Computed values

We ran r²SCAN on Zr4VZn3 intermetallic (P4/mmm) and found that its largest spin moment within a sphere is 2.37 μB. We ran r²SCAN on NaYbSe2 (sodium ytterbium selenide) (R-3m) and found that its largest spin moment within a sphere is 0.67 μB. When NaCoF4 (sodium cobalt fluoride) (P21/c) is calculated with r²SCAN+U, the largest spin moment within a sphere is 3.08 μB, the mean spin splitting in the top 1 eV of filled states is 0.016 eV, the mean spin splitting in the bottom 1 eV of empty states is 0.004 eV and the best other order less best altermagnet is -0.1 meV per magnetic atom. We ran r²SCAN on TiMnCu4Zn2 intermetallic (P4/mmm) and found that its largest spin moment within a sphere is 3.86 μB. We ran r²SCAN+rVV10 on C28H24CoN4O10 (P-1) and found that its largest spin moment within a sphere is 2.57 μB. When Co2GeO3 (P-1) is calculated with r²SCAN+U, the largest spin moment within a sphere is 2.51 μB. When BaV(PO4)2 (C2/m) is calculated with r²SCAN+U, the largest spin moment within a sphere is 0.80 μB. We ran r²SCAN+rVV10 on CrSnSe2 (chromium tin selenide) (P21/m) and found that its largest spin moment within a sphere is 2.75 μB. We ran r²SCAN on CrPtZn2 intermetallic (Fm-3m) and found that its largest spin moment within a sphere is 3.50 μB. When LaFe4Al intermetallic (Cmmm) is calculated with r²SCAN, the largest spin moment within a sphere is 2.67 μB and the best other order less best altermagnet is -234 meV per magnetic atom. We ran r²SCAN+U on KCeO2 (R-3m) and found that its largest spin moment within a sphere is 0.93 μB. When Zr2CoN (Cmcm) is calculated with r²SCAN, the largest spin moment within a sphere is 1.11 μB.